With WC, we obtain for a sheet of ZrSnSe4 (on the lattice of TiSnSe4) an E_vac − EF of 5.62 eV.
With PBEsol+SOC, we obtain for a 2D form of TaS₂ (tantalum disulphide) (+4% in-plane biaxial strain) an E_vac − EF of 6.04 eV.
With DFT (PBEsol), we obtain for a sheet of WReS4 an E_vac − EF of 4.38 eV.
Calculations on a 2D form of NbSnTe₄ with DFT (LDA) yield an E_vac − EF of 5.26 eV.
With DFT (PBE), we obtain for a 2D form of TaSe₂ (tantalum(IV) selenide) an E_vac − EF of 5.41 eV.
With DFT (PBEsol), we obtain for a 2D form of VZrSe₄ an E_vac − EF of 5.47 eV.
With DFT (r2SCAN), we obtain for a 2D form of TaMo₂S₅Se (remark: doubtful) an E_vac − EF of 5.99 eV.
Calculations on a 2D form of Ta₂PdS₆ (+1.5% in-plane biaxial strain) with DFT (PBEsol) yield an E_vac − EF of 5.55 eV.
With DFT (r2SCAN), we obtain for a 2D form of MoNbTe₄ (keeping the MoReTe₄ lattice) an E_vac − EF of 4.90 eV.
With DFT (LDA), we obtain for a 2D form of CoC₂N₂S₂ (+2% in-plane biaxial strain) an E_vac − EF of 4.74 eV.
With DFT (PBE), we obtain for a 2D form of SnGeTe₄ an E_vac − EF of 4.92 eV.
With DFT (PBEsol), we obtain for a sheet of VS2 (-1.2% biaxial strain in its plane) an E_vac − EF of 5.49 eV.